[PET-MAD-S 1.6 (machine-learned potential)] rhombohedral SnCdRbCsCl6 in R3 (remark: without LO-TO splitting): highest zone-center phonon = 262 cm-1
[PET-OMat-S (machine-learned potential)] eta-manganese(II) nitride, -2.4% [001] uniaxial strain, lateral dimensions fixed: highest zone-centre vibration of the computed cell = 594.3 cm⁻¹